First-principles data

PBEsol run on W2S3Se, freestanding sheet, uniaxial strain ε_yy = +1%, y in-plane and ⊥ shortest lattice vector finished: lattice parameter a = 3.170 angstrom, lattice constant b = 5.551 angstrom, mean nearest-neighbor separation = 2.420 angstrom, vertical distance between the top and bottom atoms = 3.280 angstrom, distance from sulfur to the closest atom in its first coordination shell = 2.398 angstrom, longest S–X distance (X = first-shell neighbor) = 2.410 angstrom
PBEsol run on NbP4 in P4/mmm, #123 finished: near-Fermi-level density of states (DOS, window half-width ≈ 0.4 eV) = 0.383 states/eV per atom
SevenNet-0 (machine-learned potential) run on NaMnH3 in Pm-3m, #221 (remark: not the ground state) finished: volume = 9.1 Å³/atom
PBE run on Ge2Bi3SbTe8, freestanding sheet, +3% equibiaxial in-plane strain finished: electron affinity = 4.56 eV